crystal	space group	system	theory	remark	result
Ir (iridium)	Fm-3m, No. 225	S_Ir	r2SCAN	-	point-defect relaxation volume from a 216-site supercell calculation 2.6 Å³; nearest defect atom–Ir distance 2.34 Å; off-centre displacement of the S defect atom from its site 0.62 Å; Bader charge of the S defect atom -0.18 e
clean copper (111) surface	-	ordered monolayer of the carboxylic acid C7HF5O2 (R-COOH → RCOO* + ½ H2, R = pentafluorophenyl), grafting density 3.04 molecules/nm², 1 per simulation cell	BEEF-vdW on rev-vdW-DF2 geometries	this kind of calculation missed its lab check; such changes were mostly too negative	ΔWF upon coating 0.21 eV
ruthenium interstitial in hydrogenated SiCN glass, 39 at.% hydrogen	-	charge state +3, averaged over the lowest-energy site in each cell	r2SCAN	the glass is a bond-switching model; charge or spin leaves the guest in some cells; an electronic state is unsure	atoms-in-molecules (AIM) charge on Ru 0.59 e; net magnetic moment (spin) 1 μ_B
β-Si3N4(0001) with 6.0 F and 6.0 NH per nm²	-	O atom (in C4H12HfO4; bonded to C and Hf, and to Si of the surface) of reacted Hf(OMe)4 (turned into C4H12FHfO4 (with F from the slab, on Si)), at a coverage of 0.67/nm²	PBEsol ΔSCF on r²SCAN+rVV10 geometries	its lab check passed, but had no case like this; other products may be lower	O 1s XPS binding energy referred to the vacuum level of the surface before adsorption and calibrated to a single measured peak 538.26 eV
clean Mo(110) compared with amorphous SiO2 with an OH density of 4.1 nm⁻²	-	initial uptake of tricarbonyl(trimethylenemethane)ruthenium after the inhibitor aniline (100 Pa; a full layer wherever it stays), precursor pressure at the surface 10 Pa	transition-state theory on rev-vdW-DF2//r²SCAN+rVV10 (no better than guessing on published processes)	this method missed its lab check on sticking probabilities; first steps on ideal surfaces, not a film's selectivity; one patch of a glass that a learned potential made; the limits are for a further step that takes 1 s or no time; the reference surface relaxed to a lower form; the slab has a lower form; this approach missed its lab check on selectivity; uptake on Mo(110) is rough	lower limit of log10 of the uptake-rate ratio Mo(110)/SiO2 at 150 °C -9.7; lower limit of log10 of the uptake-rate ratio Mo(110)/SiO2 at 250 °C -10.7; lower limit of log10 of the uptake-rate ratio Mo(110)/SiO2 at 350 °C -11.2; maximum log10 ratio of uptake rates, Mo(110) over SiO2, at 150 °C (upper bound) -7.1; maximum log10 ratio of uptake rates, Mo(110) over SiO2, at 250 °C (upper bound) -3.8; maximum log10 ratio of uptake rates, Mo(110) over SiO2, at 350 °C (upper bound) -1.3
a shorted capacitor of tetragonal (P4mm) BaTiO3 (001) between Ir-ended IrAl(001) electrodes	-	16 cation planes thick, ending in TiO2 below and BaO above, CsCl-type IrAl strained to fit the film, abrupt single-domain model, polarized toward the top interface, planes counted from the interface that the polarization points away from	r²SCAN+rVV10	not checked against measurements; the electrode is strained by up to 6.2%	avg. cation Bader charge, cation plane no. 7 2.28 e; avg. cation Bader charge, cation plane no. 8 1.56 e; avg. cation Bader charge, cation plane no. 9 2.28 e; avg. cation Bader charge, cation plane no. 10 1.56 e; avg. cation Bader charge, cation plane no. 11 2.28 e; avg. cation Bader charge, cation plane no. 12 1.56 e
ytterbium-doped HfO2 in the polar Pca2_1 phase, Yb on 18.8% of cation sites with compensating V_O on 4.69% of O sites	-	fully relaxed, single Hf26Yb6O61 SQS	r²SCAN+rVV10	the polar phase is strongly distorted; a more distorted form of the stress-free polar phase is lower	mean Bader charge on Yb atoms 2.22 e; mean Bader charge on Hf atoms 2.72 e; mean Bader charge on O atoms -1.38 e
gas-phase oxidative addition Rh(EtCp)(CO) + SiH4 → RhH(EtCp)(SiH3)(CO)	-	-	r²SCAN-D4//ωB97X-D3(BJ)	the same calculation in ωB97M-V missed its lab check on transition metals' reaction enthalpies	ΔrH(298 K) -219.3 kJ/mol
gas-phase reaction Ga(OEt) → Ga + OEt	-	-	a collision-limit estimate on PBE0-D3(BJ)	not checked against measurements	log10 of an upper bound on the high-pressure rate constant in s⁻¹ at 200 °C -25.0; log10 of an upper bound on the high-pressure rate constant in s⁻¹ at 300 °C -17.7; log10 of an upper bound on the high-pressure rate constant in s⁻¹ at 400 °C -12.5
splitting of the Si–O bond of SiF3-OB(OH)2 (a molecular model of borosilicate glass) on reaction with HF in water	-	extra explicit waters: 3, etchant: 1 M, mechanism: associative	ωB97M-V/C-PCM//B3LYP-D4	this method missed its lab check	Gibbs free energy of the fourth transition state (Si-O bond cleavage) relative to the separated reactants at 25 °C 18.4 kJ/mol; G(product complex) − G(separated reactants) at 25 °C 1.8 kJ/mol
gas-phase reaction e + OsOCl → OsCl + O⁺ + 2e	-	-	CCSD(T)//ωB97X-D3(BJ)	not checked against measurements; some of this molecule's thresholds have a large triples correction	thermodynamic energy threshold E_thr at 0 K 19.63 eV
gas-phase dissociative ionization e⁻ + SiF3(Me-amd) → SiF2(Me-amd)⁺ + F + 2 e⁻	-	Me-amd: N,N'-dimethylacetamidinato	ωB97M-V//ωB97X-D3(BJ)	not checked against measurements	thermodynamic energy threshold E_thr at 0 K 11.67 eV
Cl-covered Si(001)-2×1	-	reaction GeCl2(g) + Cl* → GeCl3* (insertion in a surface bond) at a surface Ge atom next to Ge, 2.36 nm² cell	transition-state theory on r²SCAN+rVV10	not checked against measurements	base-10 logarithm of the rate constant (s⁻¹) at 800 °C, with the adsorbed state as the initial state 9.0; base-10 logarithm of the rate constant (s⁻¹) at 1000 °C, with the adsorbed state as the initial state 9.4
bare monoclinic ZrO2(-111) substrate	-	ordered monolayer of the amine C8H19N (R-NH2 → RNH2*, R = octyl), grafting density 4.51 molecules/nm², 2 per simulation cell	rev-vdW-DF2	this kind of calculation missed its lab check; such tilts were far too large	avg. tail tilt vs. surface normal 32 °
Ga–O bond cleavage in Ga(OH)2(H2O)-OGa(OH)2(H2O) (a cluster model of Ga2O3) by H2SO4 in aqueous solution	-	extra explicit H2O: 3, etchant: 1 mol/L, preassociated, pathway: metal binds incoming ligand first	ωB97M-V/C-PCM//B3LYP-D4	this method missed its lab check; includes the metal's uptake of water; the metal may hold too few waters; forms with a further bridge, which can be much lower, were left out	ΔG of the reactant complex vs. separated reactants (25 °C) -37.2 kJ/mol; Gibbs free energy change at 25 °C from the separated reactants to transition state 1 (Ga-O bond-forming step) -26.7 kJ/mol; relative Gibbs energy ΔG of the intermediate (bond uncleaved, incoming non-water group bound to the metal, 25 °C, separated reactants as zero) -90.3 kJ/mol; ΔG_TS2 relative to the free reactants (Ga-O breaking, T = 25 °C) -23.0 kJ/mol; G(product complex) − G(separated reactants) at 25 °C -46.4 kJ/mol
an O vacancy near the interface of amorphous Al2O3 on amorphous SiO2	-	5.9 Å into the amorphous SiO2 from interface 1, at a site bonded to 2 Si	HSE06	one site in one model; one charge is only metastable; not converged with the cell's size; this method missed its lab check; includes rebonding	charge transition level above the a-Al2O3 VBM for -2 → -1, at the fixed geometry of the initial charge state 4.13 eV; energy gained by relaxing the defect in charge state -1 from the geometry of charge state -2 1.96 eV; total mass-weighted displacement, -1/-2 22.4 amu^½ Å
gas-phase dissociative electron attachment e⁻ + SiMe3(NEt2) → SiMe3⁻ + NEt2	-	-	r²SCAN-D4//ωB97X-D3(BJ)	not checked against measurements	thermodynamic energy threshold E_thr at 0 K 2.97 eV
amorphous Ta2O5 with 4.7 OH per nm²	-	reaction O-[C3H9Si]* + HfCl4 → O-HfCl3* + [C3H9Si]Cl at a full inhibitor layer of (dimethylamino)trimethylsilane (bound by SiMe3(NMe2) + H* → SiC3H9* + C2H7N; 3.9 per nm²), 1.27 nm² cell	optB88-vdW//r²SCAN+rVV10	not checked against measurements; one patch of a glass that a learned potential made; the slab has a lower form	energy change of reaction from isolated reactants to adsorbed products 0.73 eV; E(separated products) − E(separated reactants) 0.14 eV
gas-phase reaction SiH4 + HCl → SiH3Cl + H2	-	-	CCSD(T)//ωB97X-D3(BJ)	the same calculation in ωB97M-V missed its lab check on activation energies	ΔH‡(298 K) relative to separated reactants on the singlet surface 164.8 kJ/mol
polar orthorhombic (Pca21) Hf0.5Zr0.5O2 with Nb on 6.25% of the cation sites and N on 3.12% of the anion sites	-	stress-free, one SQS (Hf15Zr15Nb2O62N2), homogeneous switching, polar layers become spacers and spacers become polar	r²SCAN+rVV10	not checked against measurements	relative energy of the reversed state (initial state = 0, dopants not redistributed) 2.0 meV per formula unit; spontaneous polarization Ps (half the switched charge along c) 54.7 μC cm⁻²
calcium-doped ZrO2 in the polar Pca2_1 phase, Ca on 3.12% of cation sites with compensating V_O on 1.56% of O sites	-	film orientation (001), biaxial strain -3%, one Zr31CaO63 SQS, switching path: uniform, via Pbcm, oxygen through the cation planes	PBEsol	not checked against measurements	energy barrier to polarisation reversal, ΔEb 104.4 meV per formula unit; relative energy of the reversed state (initial state = 0, dopants not redistributed) -0.1 meV per formula unit; spontaneous polarization Ps (half the switched charge along c) 63.6 μC cm⁻²
amorphous InGaZnO4 of low density (5.53 g/cm³)	-	O atom (bonded to 2 Ga and 1 Zn at 1.84 to 2.05 Å), defect-free, quenched sample 4	r²SCAN with semicore states	such values missed their lab check; a learned potential made the glass	¹⁷O C_Q 4.83 MHz
Ru(0001), with a quarter layer of O in hcp hollows (2×2)	-	tricarbonyl(trimethylenemethane)ruthenium adsorbed, 1.01 nm² cell	r²SCAN+rVV10	-	d_min(C_molecule–Ru_surface) 2.17 Å; d_min(O_molecule–Ru_surface) 2.16 Å; Δd_max(C–O)/d0 upon adsorption 8 %; net Bader charge of the adsorbed molecule -1.22 e
gaseous NtBu	-	name: tert-butylnitrene	B2GP-PLYP-D3(BJ)//ωB97X-D3(BJ)	-	AEA 0.24 eV